- GaPt<sub>6</sub>Ba<sub>2</sub>As [R-3m], (11-20) surface, 6.7 Å thick layer: r2SCAN+SOC work function 4.28 eV